DFT results

formula & symmetry & case & functional & mean outward shift of the defect site's first shell of neighbours [Å] & largest shift of a host atom [Å] \\
\hline
CGa2O & P3m1, trigonal & neutral C vacancy (V_C), periodic cell with 36 atoms & PBE & 0.147 & 0.436 \\